First-principles data

When BiSn$_3$Pd$_{12}$ [P4/mmm, #123] is calculated with r²SCAN, the N(E$_F$) with SOC is 0.25 per eV per atom.